{"formula": "tetragonal Si3Ta5", "measured": "density 13.06 g/cm³ (given as specific gravity), a = 9.86, c = 5.05 Å (tetragonal)", "xc": "DFT-PBEsol", "remark": "doubtful", "ρ [g/cc]": 13.17, "c [Å]": 5.066}
{"formula": "GeI6Mn2", "sg": "No. 12", "xc": "r²SCAN+rVV10", "ρ [g/cc]": 5.080, "mean NN distance [Å]": 2.911, "a-axis length [Å]": 18.22, "unit-cell parameter b [Å]": 4.150, "c [Å]": 8.403, "conventional unit-cell parameter β [degrees]": 103.8}
{"formula": "cesium tin fluoride Cs2SnF6", "sg": "No. 225", "xc": "DFT-r2SCAN", "ρ [g/cc]": 4.332, "mean NN distance [Å]": 2.263, "a-axis length [Å]": 9.143, "⟨d_NN⟩ (Cs site, 12-fold coordination) [Å]": 3.247}
{"formula": "As2Ga3P2Sb", "sg": "No. 8", "xc": "DFT-r2SCAN", "ρ [g/cc]": 4.933, "mean NN distance [Å]": 2.417, "a-axis length [Å]": 14.32, "unit-cell parameter b [Å]": 3.933, "c [Å]": 6.901, "conventional unit-cell parameter β [degrees]": 109.9}
{"formula": "ordered In0.2Al0.4Ga0.4Sb", "sg": "No. 1", "xc": "DFT-HSE06", "ρ [g/cc]": 5.039, "mean NN distance [Å]": 2.677, "a-axis length [Å]": 7.631, "unit-cell parameter b [Å]": 7.630, "c [Å]": 11.66}
{"formula": "cadmium lanthanum manganese oxide CdLa2MnO6", "sg": "No. 146", "case": "R3 site ordering, fraction of unlike pairs = 57%", "xc": "DFT-HSE06", "ρ [g/cc]": 6.782, "mean NN distance [Å]": 2.027, "a-axis length [Å]": 5.747, "c [Å]": 27.79}
{"formula": "MnMoSe3Te", "sg": "No. 6", "xc": "rev-vdW-DF2", "ρ [g/cc]": 6.727, "mean NN distance [Å]": 2.495, "a-axis length [Å]": 5.707, "unit-cell parameter b [Å]": 3.407, "c [Å]": 6.841, "conventional unit-cell parameter β [degrees]": 107.0}
{"formula": "HfAuSiAs", "sg": "P4/nmm", "xc": "DFT-PBEsol", "ρ [g/cc]": 11.37, "mean NN distance [Å]": 2.701, "a-axis length [Å]": 3.753, "c [Å]": 9.922, "⟨d_NN⟩ (Au site, 8-fold coordination) [Å]": 2.759}
{"formula": "Ni3Fe intermetallic", "sg": "No. 194", "xc": "DFT-r2SCAN", "ρ [g/cc]": 8.887, "mean NN distance [Å]": 2.468, "a-axis length [Å]": 4.976, "c [Å]": 4.041, "shortest interatomic distance involving Ni [Å]": 2.461}
{"formula": "Cl2OSe", "sg": "No. 11", "xc": "HSE06+D3", "ρ [g/cc]": 2.535, "mean NN distance [Å]": 1.902, "unit-cell parameter b [Å]": 10.80, "conventional unit-cell parameter β [degrees]": 94.20, "Cl-site bond distance averaged over the first neighbor shell [Å]": 2.204}
{"formula": "Pd6Co", "sg": "C2/m", "xc": "DFT-r2SCAN", "ρ [g/cc]": 11.37, "mean NN distance [Å]": 2.699, "a-axis length [Å]": 8.672, "unit-cell parameter b [Å]": 3.877, "c [Å]": 6.123, "conventional unit-cell parameter β [degrees]": 98.17}
{"formula": "zinc hafnium oxide ZnHfO3", "sg": "No. 161", "xc": "DFT-PBEsol", "ρ [g/cc]": 8.492, "mean NN distance [Å]": 2.003, "a-axis length [Å]": 5.264, "c [Å]": 14.27, "⟨d_NN⟩ (Hf site, 3-fold coordination) [Å]": 2.040}
{"formula": "ScRhNiSn intermetallic", "sg": "No. 216", "xc": "DFT-r2SCAN", "ρ [g/cc]": 8.498, "mean NN distance [Å]": 2.743, "a-axis length [Å]": 6.335, "⟨d_NN⟩ (Ni site, 12-fold coordination) [Å]": 2.885}
{"formula": "RuIn2 intermetallic", "sg": "No. 123", "xc": "DFT-r2SCAN", "ρ [g/cc]": 8.690, "mean NN distance [Å]": 2.740, "a-axis length [Å]": 4.557, "c [Å]": 3.043, "⟨d_NN⟩ (Ru site, 10-fold coordination) [Å]": 2.800}
{"formula": "Ga3Al5As8", "sg": "Cm", "case": "Cm order with 58% unlike pairs", "xc": "DFT-r2SCAN", "ρ [g/cc]": 4.289, "mean NN distance [Å]": 2.455, "a-axis length [Å]": 13.90, "unit-cell parameter b [Å]": 8.025, "c [Å]": 6.948, "conventional unit-cell parameter β [degrees]": 109.4}
{"formula": "lanthanum yttrium copper oxide La2YCu3O6", "sg": "No. 12", "xc": "DFT-r2SCAN", "ρ [g/cc]": 5.279, "mean NN distance [Å]": 1.953, "a-axis length [Å]": 6.470, "unit-cell parameter b [Å]": 11.21, "c [Å]": 6.064, "conventional unit-cell parameter β [degrees]": 110.8}
{"formula": "Pd2NiSi4", "sg": "R-3m", "xc": "DFT-r2SCAN", "ρ [g/cc]": 6.157, "mean NN distance [Å]": 2.394, "a-axis length [Å]": 3.712, "c [Å]": 26.02, "Si-site bond distance averaged over the first neighbor shell [Å]": 2.489}
{"formula": "silver tin arsenide AgSnAs", "sg": "No. 166", "xc": "r²SCAN+rVV10", "ρ [g/cc]": 7.266, "mean NN distance [Å]": 2.784, "a-axis length [Å]": 4.184, "c [Å]": 27.27, "⟨d_NN⟩ (Ag site, 7-fold coordination) [Å]": 2.787}
{"formula": "ordered Si0.125Ge0.875P2", "sg": "No. 148", "xc": "DFT-r2SCAN", "ρ [g/cc]": 4.113, "mean NN distance [Å]": 2.245, "a-axis length [Å]": 8.386, "c [Å]": 20.52, "P-site bond distance averaged over the first neighbor shell [Å]": 2.120}
{"formula": "cadmium copper oxide CdCuO2", "sg": "No. 122", "xc": "DFT-r2SCAN", "ρ [g/cc]": 6.298, "mean NN distance [Å]": 2.016, "a-axis length [Å]": 4.738, "⟨d_NN⟩ (Cu site, 4-fold coordination) [Å]": 1.950}
{"formula": "FeCoAl2 intermetallic", "sg": "No. 141", "xc": "DFT-PBEsol", "ρ [g/cc]": 6.166, "mean NN distance [Å]": 2.450, "a-axis length [Å]": 5.660, "c [Å]": 11.35}
{"formula": "Au4CuSn4 intermetallic", "sg": "No. 121", "xc": "DFT-PBEsol", "ρ [g/cc]": 11.41, "mean NN distance [Å]": 2.592, "a-axis length [Å]": 5.796, "c [Å]": 11.49, "⟨d_NN⟩ (Sn site, 7-fold coordination) [Å]": 2.856}
{"formula": "platinum palladium silicide PtPdSi4", "sg": "No. 166", "xc": "DFT-r2SCAN", "ρ [g/cc]": 7.162, "mean NN distance [Å]": 2.494, "a-axis length [Å]": 4.085, "c [Å]": 19.92, "⟨d_NN⟩ (Pt site, 8-fold coordination) [Å]": 2.501}
{"formula": "InO4Sb", "sg": "No. 65", "measured": "InO4Sb (monoclinic): density 6.89 g/cm³", "xc": "DFT-r2SCAN", "ρ [g/cc]": 6.741, "mean NN distance [Å]": 2.004, "a-axis length [Å]": 6.667, "unit-cell parameter b [Å]": 6.969, "c [Å]": 3.188, "⟨d_NN⟩ (In site, 6-fold coordination) [Å]": 2.147}
{"formula": "Pt5Cu intermetallic", "sg": "No. 38", "xc": "DFT-r2SCAN", "ρ [g/cc]": 19.32, "mean NN distance [Å]": 2.683, "a-axis length [Å]": 4.619, "unit-cell parameter b [Å]": 2.731, "c [Å]": 14.16, "shortest interatomic distance involving Pt [Å]": 2.650}
{"formula": "Ti2As", "sg": "Pnma", "xc": "DFT-r2SCAN", "ρ [g/cc]": 5.913, "mean NN distance [Å]": 2.571, "a-axis length [Å]": 6.628, "unit-cell parameter b [Å]": 3.523, "c [Å]": 8.210, "⟨d_NN⟩ (As site, 9-fold coordination) [Å]": 2.653}
{"formula": "In6AlAs7", "sg": "R3m", "xc": "DFT-r2SCAN", "ρ [g/cc]": 5.320, "mean NN distance [Å]": 2.600, "a-axis length [Å]": 4.276, "c [Å]": 73.36, "⟨d_NN⟩ (As site, 4-fold coordination) [Å]": 2.620}
{"formula": "magnesium niobium oxide Mg5NbO6", "sg": "No. 12", "xc": "DFT-r2SCAN", "remark": "doubtful: a missing or small moment may come from starting with too little spin, or none", "ρ [g/cc]": 4.412, "mean NN distance [Å]": 2.071, "a-axis length [Å]": 5.248, "unit-cell parameter b [Å]": 9.066, "c [Å]": 5.222, "conventional unit-cell parameter β [degrees]": 109.9}
{"formula": "chromium niobium vanadium oxide Cr2NbVO8", "sg": "No. 10", "xc": "DFT-PBEsol", "ρ [g/cc]": 5.165, "mean NN distance [Å]": 1.918, "a-axis length [Å]": 4.535, "unit-cell parameter b [Å]": 2.949, "c [Å]": 9.038, "conventional unit-cell parameter β [degrees]": 90.72}
{"formula": "Ca2V2S3O3", "sg": "Fmm2", "xc": "DFT-PBEsol", "remark": "not the ground state", "ρ [g/cc]": 3.662, "mean NN distance [Å]": 2.092, "a-axis length [Å]": 8.018, "unit-cell parameter b [Å]": 9.744, "c [Å]": 7.573, "⟨d_NN⟩ (V site, 2-fold coordination) [Å]": 1.809}
{"formula": "N3PSi2", "sg": "No. 4", "xc": "DFT-r2SCAN", "ρ [g/cc]": 3.302, "mean NN distance [Å]": 1.648, "a-axis length [Å]": 4.358, "unit-cell parameter b [Å]": 5.735, "c [Å]": 5.198, "conventional unit-cell parameter β [degrees]": 90.29}
{"formula": "Cr3AgSe8", "sg": "C2/m", "case": "spins alternating (010) planes", "xc": "DFT-r2SCAN", "ρ [g/cc]": 5.210, "mean NN distance [Å]": 2.292}